Calculated properties

Q: What does rev-vdW-DF2 give for Al(C2H5)I2_ads → Al(C2H5)I_ads + I_ads on aluminum-terminated theta-phase CuAl2(001)?
A: The d(Al–I) at the transition state for the bond being cleaved is 3.51 Å, the imaginary frequency of the transition state (magnitude, rigid slab) is 53 cm-1, the q_ads(TS), net Bader charge is -1.14 e and the ZPVE correction to the forward barrier height is -0.02 eV.